Calculations on a surface N atom (bonded to 3 Al, and to C of the adsorbate; level with the adsorbate-free surface's top heavy atom) beside intact adsorbed C2H4 on AlN(10-10) (clean surface) (adsorbed at an areal density of 1.08/nm²) with r2SCAN+rVV10 yield a minimum bond distance r_min(N–Al) of 1.86 Å, a longest N-Al bond distance of 1.94 Å and a N(surface)-C(adsorbate) bond distance of 1.52 Å.